{"compound": "MoPdTi2", "space_group": "Fm-3m", "system": "(110) surface plane, 8.8 Å thick film", "method": "PET-MAD-S 1.6 (machine-learned potential)", "surface energy σ [J/m²]": 2.53}
{"compound": "Al4Au3Ca2Si2", "space_group": "Cmmm", "system": "(110) surface plane, 4.1 Å thick film", "method": "PBEsol", "workfunction [eV]": 3.99}